Formula & Symmetry & Functional & Computed least direct gap [eV] \\
\hline
ZnIn$_2$SiN$_4$ & Pc & HSE06 & 2.30 \\